Calculated properties

TiMo3CN3 (P3m1, No. 156)
functional: DFT (r2SCAN)
remark: doubtful: it includes the strain energy of another functional's geometry
formation energy referenced to the P-6m2 phases of TiMo3N4 and TiMo3C4: 34.30 meV/atom